Computed values

Crystal & System & Method & Result \\
\hline
an isolated pair of neutral Co and Se atoms & lowest electronic state found, spin-unrestricted & scalar-relativistic r2SCAN & S² expectation value at an internuclear distance of 0.6 Å 0.76; S² expectation value at an internuclear distance of 0.7 Å 0.76; S² expectation value at an internuclear distance of 0.8 Å 0.76; S² expectation value at an internuclear distance of 0.9 Å 0.79; S² expectation value at an internuclear distance of 1 Å 3.75; S² expectation value at an internuclear distance of 1.1 Å 3.76 \\
isolated neutral Cr–Kr atom pair & lowest electronic state found, spin-unrestricted & scalar-relativistic r2SCAN & S² expectation value at an internuclear distance of 1.2 Å 6.02; S² expectation value at an internuclear distance of 1.3 Å 6.02; S² expectation value at an internuclear distance of 1.4 Å 6.02; S² expectation value at an internuclear distance of 1.5 Å 6.03; S² expectation value at an internuclear distance of 1.6 Å 6.05; S² expectation value at an internuclear distance of 1.8 Å 12 \\
isolated neutral Ne–Y atom pair & lowest electronic state found, spin-unrestricted & scalar-relativistic r2SCAN & S² expectation value at an internuclear distance of 0.5 Å 0.76; S² expectation value at an internuclear distance of 0.6 Å 0.76; S² expectation value at an internuclear distance of 0.7 Å 3.75; S² expectation value at an internuclear distance of 0.8 Å 3.75; S² expectation value at an internuclear distance of 0.9 Å 3.75; S² expectation value at an internuclear distance of 1 Å 0.82 \\
isolated neutral As–Tc atom pair & lowest electronic state found, spin-unrestricted & scalar-relativistic r2SCAN & S² expectation value at an internuclear distance of 0.3 Å 1.00; S² expectation value at an internuclear distance of 0.35 Å 0.00; S² expectation value at an internuclear distance of 0.4 Å 0.00; S² expectation value at an internuclear distance of 0.45 Å 2.03; S² expectation value at an internuclear distance of 0.5 Å 2.00; S² expectation value at an internuclear distance of 0.6 Å 0.00 \\